Simulation summary

Q: What does the study of a defect (r²SCAN, against HSE06's band edges) give for a carbon interstitial defect in InP?
A: The defect's formation energy in mid-gap, under the growth that favours it is 4.82 eV.

Task: estimate the the study of a defect (r²SCAN, against HSE06's band edges) result for a cadmium antisite on the zinc site in ordered Cd₀.₂₅Zn₀.₇₅Se [P-43m].
Answer: defect's formation energy in mid-gap, under the growth that favours it 0.04 eV

Q: What does the study of a defect (r²SCAN, against HSE06's band edges, with one trapped carrier's self-interaction removed) give for zinc on the gallium site in GaN?
A: The defect's formation energy in mid-gap, under the growth that favours it is 1.57 eV.

Q: What does the study of a defect (r²SCAN, against HSE06's band edges, with one trapped carrier's self-interaction removed) give for magnesium on the gallium site in β-Ga₂O₃ [C2/m]?
A: The defect's formation energy in mid-gap, under the growth that favours it is 1.02 eV.